Computed values

otherwise H-terminated Si(001)-(2×1) with nonrebonded SB steps, reaction SiH3Cl(g) → SiH3* + Cl* (dissociative adsorption) at two neighbouring atoms of a step's edge (bare Si and bare Si), cell cross-section 4.73 nm² parallel to the surface by RPBE//r²SCAN+rVV10 (remark: r2SCAN+rVV10 missed its lab check on barriers; a spin crossing wasn't calculated) → E_a from the adsorbed state 0.42 eV, saddle-point energy relative to the separated reactants 0.67 eV, reverse reaction barrier 2.18 eV, overall reaction barrier, maximum energy rise from any state to a subsequent state 0.67 eV
hydroxylated (101) surface of α-cristobalite SiO2, 4.9 OH nm⁻², all single silanols, reaction O-InMe2* + H2O + H2O → O-InMe(OH)* + CH4 + H2O (co-reactant's ligand exchange; following O-H* + InMe3 → O-InMe2* + CH4; the grafted In is bonded to one O and one OH of the surface), cell cross-section 1.63 nm² parallel to the surface by RPBE//r²SCAN+rVV10 (remark: r2SCAN+rVV10 missed its lab check on barriers) → E_a from the adsorbed state 1.03 eV, saddle-point energy relative to the separated reactants 0.43 eV, reverse activation barrier measured from the adsorbed final state 1.73 eV, overall reaction barrier, maximum energy rise from any state to a subsequent state, including product desorption 1.03 eV
SrO termination of the clean tetragonal SrTiO3(001) surface, etch step *OH + *OH → *O + H2O(g) (H2O forming from OH and a neighbouring OH; once the site has reacted with 2 HBr), simulation cell with a 1.21 nm² cross-section parallel to the surface by r²SCAN+rVV10 (remark: not checked against measurements; a higher saddle may lie on the way; the initial surface may have a lower form; the saddle covers only a later part of the step) → activation barrier 0.40 eV, overall activation energy with desorption included, taken as the largest climb from any state to a later one 1.52 eV
otherwise clean GaAs(110) surface, reaction H2(g) + CH3* → H* + CH4(g) (exchange with a surface group; the molecule's H atom bonds to the surface group's C atom, and the rest of the molecule stays on the surface) at a surface Ga atom, H on an adjacent As, 1.35 nm² surface cell by RPBE//r²SCAN+rVV10 (remark: not checked against measurements) → E_a from the adsorbed state 1.49 eV, saddle-point energy relative to the separated reactants 1.56 eV, reverse activation barrier measured from the adsorbed final state 1.65 eV, overall reaction barrier, maximum energy rise from any state to a subsequent state, including product desorption 1.56 eV